Calculated properties

When the (1 1 0) facet of CoNiIn2 intermetallic (P4/mmm) (4.4 Å film) is calculated with GGA-PBEsol, the average nearest-neighbour interatomic distance is 2.633 Å, the film thickness (nucleus to nucleus) is 2.709 Å and the minimum distance between any two atoms is 2.621 Å.
We ran GGA-PBEsol on the (0001) surface of Zr3N2 (R-3c) (7.8 Å film) and found that its average nearest-neighbour interatomic distance is 2.137 Å, its film thickness (nucleus to nucleus) is 6.843 Å and its minimum distance between any two atoms is 2.042 Å.
We ran GGA-PBEsol on the rock-salt lanthanum monoantimonide(1 1 0) surface (Fm-3m) (4.6 Å film) and found that its average nearest-neighbour interatomic distance is 3.065 Å, its film thickness (nucleus to nucleus) is 2.261 Å and its minimum distance between any two atoms is 3.065 Å.
We ran r²SCAN on the (1 1 0) facet of zirconium telluride Zr5Te4 (I4/m) (22.8 Å film) and found that its average nearest-neighbour interatomic distance is 2.936 Å, its film thickness (nucleus to nucleus) is 20.50 Å and its minimum distance between any two atoms is 2.898 Å.
When the K4BePAs(11-20) surface (R3m) (14.2 Å film) is calculated with GGA-PBE, the average nearest-neighbour interatomic distance is 2.720 Å, the film thickness (nucleus to nucleus) is 11.57 Å and the minimum distance between any two atoms is 1.992 Å.
When the Li3AgCl3Br(1 0 0) surface (I4mm) (12.9 Å film) is calculated with GGA-PBE, the average nearest-neighbour interatomic distance is 2.479 Å, the film thickness (nucleus to nucleus) is 10.57 Å and the minimum distance between any two atoms is 2.330 Å.
When a (001) film of Si (about 10 Å thick, with Pb for the outermost Si) is calculated with GGA-PBEsol, the average nearest-neighbour interatomic distance is 2.489 Å, the vertical height h between the lowest and highest atoms is 10.67 Å and the nearest-neighbour separation between a substitutional atom and the host film is 2.775 Å.
When the (0 0 1) facet of scandium aluminum nitride Sc2AlN3 (Immm) (18.3 Å film) is calculated with GGA-PBEsol, the average nearest-neighbour interatomic distance is 2.096 Å, the film thickness (nucleus to nucleus) is 16.57 Å and the minimum distance between any two atoms is 1.970 Å.
We ran GGA-PBE on the (001) surface of MgO (Fm-3m) (4.2 Å film) and found that its average nearest-neighbour interatomic distance is 2.124 Å, its film thickness (nucleus to nucleus) is 2.188 Å and its minimum distance between any two atoms is 2.124 Å.
When the (1 0 0) facet of calcium manganese germanide CaMn2Ge2 (I4/mmm) (7.9 Å film) is calculated with GGA-PBEsol, the average nearest-neighbour interatomic distance is 2.509 Å, the film thickness (nucleus to nucleus) is 6.118 Å and the minimum distance between any two atoms is 2.367 Å.
When the Hf4CN2(1 0 0) surface (I4/mmm) (4.5 Å film) is calculated with DFT-LDA, the average nearest-neighbour interatomic distance is 2.201 Å, the film thickness (nucleus to nucleus) is 2.384 Å and the minimum distance between any two atoms is 2.168 Å.
When the (11-20) facet of CoCu3 intermetallic (R-3m) (6.2 Å film) is calculated with GGA-PBEsol, the average nearest-neighbour interatomic distance is 2.405 Å, the film thickness (nucleus to nucleus) is 4.927 Å and the minimum distance between any two atoms is 2.254 Å.